Computed values

Mo(CO)6(ads) on NH-precovered Mo(321) with a NH areal density of 10.8 × 10^14 cm⁻², slab cell with a surface area of 1.67 nm²; rev-vdW-DF2 (remark: this method missed its lab check on clean surfaces; an adsorbed state may be short-lived; it binds differently on the clean surface); change in adsorption energy from the clean surface (positive if weaker) 4.90 eV